{"formula": "Ta₆VMo₅C₂N₆", "sg": "Cm, monoclinic", "case": "close pair", "xc": "r2SCAN", "remark": "doubtful: the reference from which the result counts may be unsound", "pair binding energy (negative = bound) [eV]": -0.742}
{"formula": "Ga₉Al₆P₃As₁₀Te₂", "sg": "P1, triclinic", "case": "far pair", "xc": "BEEF-vdW", "remark": "doubtful: it includes the strain energy of another functional's geometry", "pair binding energy (negative = bound) [eV]": 0.129}
{"formula": "Pt₆Te₇I", "sg": "R3m, rhombohedral", "case": "far pair", "xc": "HISS", "remark": "doubtful: it includes the strain energy of another functional's geometry", "pair binding energy (negative = bound) [eV]": -0.282}
{"formula": "Fe₈CoPt₅Ni₂", "sg": "P1̄, triclinic", "case": "far pair", "xc": "r2SCAN", "remark": "doubtful: the cell, or its vacuum, may be too small for this result", "pair binding energy (negative = bound) [eV]": -0.004}
{"formula": "La₃NiInSbS₆", "sg": "P1, triclinic", "case": "close pair", "xc": "r2SCAN", "remark": "not the ground state; doubtful: the reference from which the result counts may be unsound", "pair binding energy (negative = bound) [eV]": -2.469}
{"formula": "Zr6Ni2Si5Ge", "sg": "P1", "case": "close pair", "xc": "CHGNet 0.3.0 (machine-learned potential)", "pair binding energy (negative = bound) [eV]": -0.048}
{"formula": "Cu₅SbAs₂Se₈", "sg": "P1, triclinic", "case": "far pair", "xc": "HSE06", "remark": "doubtful: it includes the strain energy of another functional's geometry", "pair binding energy (negative = bound) [eV]": -1.177}
{"formula": "Hf₂Nb₁₆C₁₅", "sg": "P1, triclinic", "case": "close pair", "xc": "WC", "remark": "doubtful: it includes the strain energy of another functional's geometry", "pair binding energy (negative = bound) [eV]": 0.140}
{"formula": "Ca₂Co₄Ga₅Ge", "sg": "Cm, monoclinic", "case": "close pair", "xc": "LDA", "remark": "doubtful: it includes the strain energy of another functional's geometry", "pair binding energy (negative = bound) [eV]": -0.081}
{"formula": "Al25Te2P27", "sg": "R3m", "case": "far pair", "xc": "optPBE-vdW", "remark": "doubtful", "pair binding energy (negative = bound) [eV]": -0.146}
{"formula": "YTa7Se4", "sg": "C2/m", "case": "close pair", "xc": "HSE12", "remark": "doubtful: it includes the strain energy of another functional's geometry", "pair binding energy (negative = bound) [eV]": -0.241}
{"formula": "Pd₁₃Pt₂Au₁₈", "sg": "P1, triclinic", "case": "middle pair", "xc": "r2SCAN", "remark": "doubtful: it includes the strain energy of another functional's geometry", "pair binding energy (negative = bound) [eV]": 0.183}